Calculated properties

With PBE, we obtain for NbMoN2 in P-3m1, #164 (+1% (11-20) biaxial strain) a density of states within about 0.2 eV of the Fermi level of 0.424 states/eV per atom, an energy relative to the unstrained cell of 4.462 meV/atom and a mean in-plane stress, positive in tension of 6.485 GPa.